Simulation summary

- electron-impact cracking of WO$_{2}$Br gas to WOBr⁺ + O + 2e⁻: ωB97M-V//ωB97X-D3(BJ) (remark: not checked against measurements) thermodynamic threshold energy at 0 K 15.40 eV
- the gas-phase dissociative ionization e⁻ + SnOCl2 → SnCl2 + O⁺ + 2 e⁻: B2GP-PLYP-D3(BJ)//ωB97X-D3(BJ) (remark: not checked against measurements) thermodynamic threshold energy at 0 K 15.91 eV
- dissociative electron capture by gaseous WH$_{2}$ to give WH + H⁻: PBE0-D3(BJ)//ωB97X-D3(BJ) (remark: not checked against measurements) thermodynamic threshold energy at 0 K 2.17 eV
- gas-phase dissociative ionization e⁻ + Hf(OMe)3(SMe) → Hf(OMe)3 + SMe⁺ + 2 e⁻: B2GP-PLYP-D3(BJ)//ωB97X-D3(BJ) (remark: not checked against measurements) thermodynamic threshold energy at 0 K 13.07 eV
- Cl-loss channel forming InH⁻ in DEA to gaseous InHCl: r²SCAN-D4//ωB97X-D3(BJ) (remark: not checked against measurements) thermodynamic threshold energy at 0 K 2.48 eV
- gas-phase dissociative ionization e⁻ + MeCpH → C5H5 (SMILES [C]1=CC=CC1) + CH3⁺ + 2 e⁻, parent molecule: 1-methylcyclopentadiene: ωB97M-V//ωB97X-D3(BJ) thermodynamic threshold energy at 0 K 14.37 eV
- gas-phase dissociative ionization e⁻ + V(O)Me3 → VMe3 + O⁺ + 2 e⁻: CCSD(T)//ωB97X-D3(BJ) (remark: not checked against measurements; some of this molecule's thresholds have a large triples correction) thermodynamic threshold energy at 0 K 20.64 eV
- the gas-phase dissociative ionization e⁻ + AlMe(NiPr2) → AlMe⁺ + NiPr2 + 2 e⁻: ωB97M-V//ωB97X-D3(BJ) (remark: not checked against measurements) thermodynamic threshold energy at 0 K 9.88 eV
- Cl-loss channel forming WH⁻ in DEA to gaseous WHCl: ωB97M-V//ωB97X-D3(BJ) (remark: not checked against measurements) thermodynamic threshold energy at 0 K 3.46 eV
- the gas-phase ion-pair formation e⁻ + HONO → NO2⁺ + H⁻ + e⁻, parent molecule: nitrous acid: PBE0-D3(BJ)//ωB97X-D3(BJ) (remark: not checked against measurements) thermodynamic threshold energy at 0 K 12.14 eV
- the gas-phase dissociative electron attachment e⁻ + InCl3(CO) → InCl2(CO) + Cl⁻: r²SCAN-D4//ωB97X-D3(BJ) (remark: not checked against measurements) thermodynamic threshold energy at 0 K 0.20 eV
- gas-phase dissociative electron attachment e⁻ + Y(OMe)2 → Y(OMe) + OCH3⁻: r²SCAN-D4//ωB97X-D3(BJ) (remark: not checked against measurements) thermodynamic threshold energy at 0 K 3.23 eV
- gas-phase dissociative ionization e⁻ + Se(NMe2)(OH) → Se(OH) + NMe2⁺ + 2 e⁻: PBE0-D3(BJ)//ωB97X-D3(BJ) (remark: not checked against measurements; a ground state's spin is unsure; the ion is taken intact, though it has a lower isomer) thermodynamic threshold energy at 0 K 10.86 eV
- Cl-loss channel forming TiBr$_{3}$⁻ in DEA to gaseous TiClBr$_{3}$: CCSD(T)//ωB97X-D3(BJ) (remark: not checked against measurements; a large triples correction) thermodynamic threshold energy at 0 K 1.82 eV
- gas-phase dissociative ionization e⁻ + SnMe3(NHtBu) → SnMe2(NHtBu) + CH3⁺ + 2 e⁻: B2GP-PLYP-D3(BJ)//ωB97X-D3(BJ) (remark: not checked against measurements) thermodynamic threshold energy at 0 K 12.56 eV
- gas-phase electron-impact dissociative ionization IrClBr$_{2}$ + e⁻ → Br⁺ + IrClBr + 2e⁻: B2GP-PLYP-D3(BJ)//ωB97X-D3(BJ) (remark: not checked against measurements) thermodynamic threshold energy at 0 K 13.81 eV
- the gas-phase dissociative ionization e⁻ + ZnEt2(NCMe) → ZnEt(NCMe) + C2H5⁺ + 2 e⁻, NCMe: acetonitrile: B2GP-PLYP-D3(BJ)//ωB97X-D3(BJ) (remark: not checked against measurements) thermodynamic threshold energy at 0 K 10.96 eV
- the gas-phase dissociative ionization e⁻ + SiClI2 → SiClI + I⁺ + 2 e⁻: B2GP-PLYP-D3(BJ)//ωB97X-D3(BJ) (remark: not checked against measurements) thermodynamic threshold energy at 0 K 11.82 eV
- dipolar dissociation (DD) channel e⁻ + CFCl$_{2}$ → F⁻ + [CCl$_{2}$]⁺ + e⁻ (gas phase): PBE0-D3(BJ)//ωB97X-D3(BJ) (remark: not checked against measurements) thermodynamic threshold energy at 0 K 10.09 eV
- the gas-phase dissociative ionization e⁻ + SiH3 → SiH2⁺ + H + 2 e⁻: ωB97M-V//ωB97X-D3(BJ) (remark: not checked against measurements) thermodynamic threshold energy at 0 K 11.86 eV
- electron-impact cracking of MnI(CO)$_{5}$ gas to MnI(CO)$_{4}$⁺ + CO + 2e⁻: PBE0-D3(BJ)//ωB97X-D3(BJ) (remark: not checked against measurements; a ground state's spin is unsure) thermodynamic threshold energy at 0 K 9.35 eV
- gas-phase dissociative electron attachment e⁻ + TeH(NHMe) → TeH⁻ + NHMe: B2GP-PLYP-D3(BJ)//ωB97X-D3(BJ) (remark: not checked against measurements) thermodynamic threshold energy at 0 K -0.08 eV
- gas-phase dissociative electron attachment e⁻ + InMe3(py) → InMe2(py)⁻ (as loosely held pieces) + CH3, py: pyridine: B2GP-PLYP-D3(BJ)//ωB97X-D3(BJ) (remark: not checked against measurements) thermodynamic threshold energy at 0 K 1.87 eV
- gas-phase electron-impact dissociative ionization MoO$_{2}$F$_{2}$ + e⁻ → F⁺ + MoO$_{2}$F + 2e⁻: PBE0-D3(BJ)//ωB97X-D3(BJ) (remark: not checked against measurements) thermodynamic threshold energy at 0 K 22.97 eV